| formula | space group | functional | result |
|---|---|---|---|
| TiNiGa | P63/mmc | r²SCAN | Drude plasma energy ħΩ_p 3.29 eV; Fermi velocity vF (rms) 3.52 ×10⁵ m/s; ρλ 17.2 ×10⁻¹⁶ Ω m²; minimum plasma energy ħω_p 3.19 eV; Drude plasma energy (maximum over directions) 3.48 eV; figure of merit ρλ along the optimal transport axis 14.6 ×10⁻¹⁶ Ω m² |
| Al2BaSe4 | Cccm | r²SCAN+rVV10 | CBM effective mass 0.56 m_e |